Formula & Functional & Remark & Si-C separation at the saddle point for the dissociating bond [angstrom] & ν_imag of the transition state (magnitude, slab frozen) [cm^-1] & net QTAIM charge on the adsorbate in the transition state [e] & ZPE difference between transition state and initial state [eV] \\
\hline
the reaction SiH(CH3)3* → SiH(CH3)2* + CH3* on Pt(111) & rev-vdW-DF2 & it probably has a faster way to split & 2.75 & 81 & 0.44 & -0.01 \\